AcAlF₆ in P4₂/mcm
functional: HSE06 hybrid DFT
calculated energy gap: 9.36 eV

AuF₇V in P1
functional: r²SCAN+U
density: 4.67 g/cm3
ΔE vs. competing phases: 50 meV/atom